Formula, Symmetry, Case, Functional, Result, measured
RuNbO4, I41md, -, r2SCAN, D_calc 6.39 g/cm3; energy relative to competing phases 17 meV atom⁻¹; cohesion energy 6.11 eV per atom; N(EF) 0.11 per eV per atom, -
Sc8Sb4Se3, C2/m, -, r2SCAN, D_calc 4.97 g/cm3; energy relative to competing phases 135 meV atom⁻¹; cohesion energy 4.56 eV per atom; N(EF) 0.57 per eV per atom, -
Co8Si15P, F-43m, no spin, r2SCAN, D_calc 5.13 g/cm3; cohesion energy 5.03 eV per atom; N(EF) 0.309 per eV per atom, -
YZrSb, I4/mmm, -, r2SCAN, D_calc 6.58 g/cm3; energy relative to competing phases 15 meV atom⁻¹; cohesion energy 5.05 eV per atom; N(EF) 0.94 per eV per atom, -
ErAl2Si2, P-3m1, -, PBEsol, D_calc 4.78 g/cm3; energy relative to competing phases 33 meV atom⁻¹; N(EF) 0.31 per eV per atom, -
alpha-Bi2Sn2O7, Cc, -, r2SCAN, D_calc 8.25 g/cm3; energy relative to competing phases -31 meV atom⁻¹; cohesion energy 4.45 eV per atom, -
HfTa2C3, P-3m1, -, r2SCAN, D_calc 13.85 g/cm3; energy relative to competing phases -2 meV atom⁻¹; cohesion energy 8.37 eV per atom; N(EF) 0.24 per eV per atom, -
MgNi7B16O32, C2, -, r²SCAN+U, D_calc 4.32 g/cm3; energy relative to competing phases 7 meV atom⁻¹, -
Ca3RhGa3, Cmcm, -, r2SCAN, D_calc 4.53 g/cm3; energy relative to competing phases 74 meV atom⁻¹; cohesion energy 3.45 eV per atom; N(EF) 0.58 per eV per atom, -
LiMnI3, C2/m, -, r²SCAN+U+rVV10, D_calc 4.13 g/cm3; energy relative to competing phases 57 meV atom⁻¹, -
Ti(CO3)2, P21/c, no spin, r2SCAN, D_calc 2.79 g/cm3; cohesion energy 6.09 eV per atom, -
In5P3Te3, Pc, -, r²SCAN+rVV10, D_calc 5.32 g/cm3; energy relative to competing phases 12 meV atom⁻¹; cohesion energy 3.22 eV per atom, -
Sr3AlAs3, Cmce, -, r²SCAN+rVV10, D_calc 4.29 g/cm3; energy relative to competing phases -41 meV atom⁻¹; cohesion energy 3.96 eV per atom, "Sr3AlAs3 (orthorhombic): density = 4.29 g/cm³ (200 K, from X-ray cell)"
Lu2Ag2Sn, P4/mbm, -, r2SCAN, D_calc 10.14 g/cm3; energy relative to competing phases 87 meV atom⁻¹; cohesion energy 3.94 eV per atom; N(EF) 0.35 per eV per atom, -
ScMoO4, Pbcn, -, r2SCAN, D_calc 4.94 g/cm3; energy relative to competing phases 51 meV atom⁻¹; cohesion energy 6.31 eV per atom, -
NaBaScSi2O7, P21/m, -, r²SCAN+rVV10, D_calc 3.91 g/cm3; energy relative to competing phases -3 meV atom⁻¹; cohesion energy 6.34 eV per atom, -
Sr2Sb2O7, Imma, -, r2SCAN, D_calc 5.87 g/cm3; energy relative to competing phases -52 meV atom⁻¹; cohesion energy 4.93 eV per atom, -
MgPd5Te, P4/mmm, -, r2SCAN, D_calc 9.57 g/cm3; energy relative to competing phases -47 meV atom⁻¹; cohesion energy 3.96 eV per atom; N(EF) 0.31 per eV per atom, -
In2Ta2NbS6, P-62m, -, r²SCAN+rVV10, D_calc 6.33 g/cm3; energy relative to competing phases 18 meV atom⁻¹; cohesion energy 5.38 eV per atom; N(EF) 0.25 per eV per atom, -
Li4Sc2O5, R3m, -, r2SCAN, D_calc 2.92 g/cm3; energy relative to competing phases 72 meV atom⁻¹; cohesion energy 5.43 eV per atom, -
Nb3N2, R-3c, -, r²SCAN+rVV10, D_calc 8.24 g/cm3; energy relative to competing phases 32 meV atom⁻¹; cohesion energy 7.18 eV per atom; N(EF) 0.50 per eV per atom, -
Cs20CBi16, P1, no spin, r²SCAN+rVV10, D_calc 5.88 g/cm3; cohesion energy 2.16 eV per atom; N(EF) 0.337 per eV per atom, -
Mg14ZnFeSi8O32, P-1, -, r²SCAN+U, D_calc 3.42 g/cm3; energy relative to competing phases 4 meV atom⁻¹, -
Cu4TiTe4, R3m, -, r2SCAN, D_calc 6.37 g/cm3; energy relative to competing phases -2 meV atom⁻¹; cohesion energy 3.61 eV per atom, -
RbLiSe2O7, P-1, -, r2SCAN, D_calc 3.57 g/cm3; energy relative to competing phases 0 meV atom⁻¹; cohesion energy 3.68 eV per atom, -
Sc3CuGa2, P-3m1, -, r2SCAN, D_calc 5.15 g/cm3; energy relative to competing phases 32 meV atom⁻¹; cohesion energy 4.15 eV per atom; N(EF) 0.56 per eV per atom, -
LiAgF2, R-3m, -, r2SCAN, D_calc 5.36 g/cm3; energy relative to competing phases 28 meV atom⁻¹; cohesion energy 3.69 eV per atom, -
Ag2Au2Zn, C2/c, -, r2SCAN, D_calc 13.40 g/cm3; energy relative to competing phases 34 meV atom⁻¹; cohesion energy 2.91 eV per atom; N(EF) 0.27 per eV per atom, -
Zr5PdSb3, P63/mcm, no spin, r2SCAN, D_calc 8.07 g/cm3; cohesion energy 5.29 eV per atom; N(EF) 0.608 per eV per atom, -
Sc6Se2S3, C2/m, -, PBEsol, D_calc 4.13 g/cm3; energy relative to competing phases 46 meV atom⁻¹; N(EF) 0.46 per eV per atom, -
CsYF4, Cmcm, -, r2SCAN, D_calc 3.74 g/cm3; energy relative to competing phases 47 meV atom⁻¹; cohesion energy 5.34 eV per atom, -
Cu2CdGeSe2S2, Pmn21, -, r2SCAN, D_calc 5.19 g/cm3; energy relative to competing phases 13 meV atom⁻¹; cohesion energy 3.42 eV per atom, -